MoSbF$_{6}$ (space group P3)
functional: r2SCAN meta-GGA
remark: not the ground state
magnetic moment: 0.4 μB/atom

CuSiP$_{2}$ (space group I-42d), -3.6% [100] uniaxial strain
functional: PET-OMAD-S (machine-learned potential)
energy relative to the unstrained cell: 1.089 meV/atom
uniaxial stress, positive in tension: -0.663 GPa

V$_{6}$C$_{3}$N (space group R3)
functional: r2SCAN meta-GGA
formation energy: -0.8 eV/atom

TiCr$_{2}$Ag$_{9}$ (space group P4/mmm)
functional: HSE06 hybrid DFT
calculated band gap: 0.0 eV

MnFe$_{3}$Ni$_{12}$ (space group P4/mmm), +0.5% [110] uniaxial strain
functional: HSE06 hybrid DFT
calculated band gap: 0.0 eV

Y$_{2}$MnNi$_{4}$Sb$_{3}$ (space group P-4m2)
functional: MACE-MPA-0 (machine-learned potential)
formation energy: -0.6 eV/atom

PtCu$_{2}$Al$_{3}$ (space group P-3m1)
functional: r2SCAN meta-GGA
elastic constant C33: 305.7 GPa
elastic constant C44: 48.83 GPa
Poisson's ratio (Hill average): 0.362
longitudinal speed of sound in a polycrystal: 5.181 km/s
transverse speed of sound in a polycrystal: 2.408 km/s
elastic Debye temperature: 339.8 K

CrPt$_{5}$ (space group P4/mmm)
functional: MS1
density of states within about 0.2 eV of the Fermi level: 1.154 states/eV per atom
spin polarisation near the Fermi level: 9.94 %
largest spin moment on one atom: 1.301 μB

CdHgZn$_{6}$Te$_{8}$ (space group Cm), +3% [010] uniaxial strain
functional: HSE06 hybrid DFT
calculated band gap: 1.4 eV

SnCl2F (space group I4/mmm)
functional: HSE06 hybrid DFT
calculated smallest direct gap: 3.224 eV

Cu$_{3}$Ag (space group Pmmn)
functional: MACE-MPA-0 (machine-learned potential)
lowest optical phonon at the zone centre (negative if imaginary): 77.42 cm⁻¹

LaNi4Ge (space group Cmmm)
functional: MACE-MPA-0 (machine-learned potential)
bulk modulus: 132 GPa

Co2PtCu4Al3 (space group P3m1)
functional: r2SCAN meta-GGA
density of states within about 0.2 eV of the Fermi level: 0.455 states/eV per atom
spin polarisation near the Fermi level: -21.81 %
largest spin moment on one atom: 1.803 μB

V$_{7}$Mo$_{2}$ (space group C2/m), +1.5% isotropic strain within the (100) plane
functional: r2SCAN meta-GGA
lattice constant a: 9.406 Å
lattice constant b: 3.074 Å
lattice constant c: 9.208 Å
density: 7.220 g/cm³
mean distance to the nearest neighbour: 2.602 Å
shortest distance from Mo to its first shell of neighbours: 2.587 Å

cubic Hf3AuN (space group Pm-3m), -1% biaxial strain in the (110) plane
functional: HSE06 hybrid DFT
density of states within about 0.2 eV of the Fermi level: 0.354 states/eV per atom

PbZn$_{4}$S$_{5}$ (space group I-4m2)
functional: DFT (PBEsol)
volume: 22 Å³/atom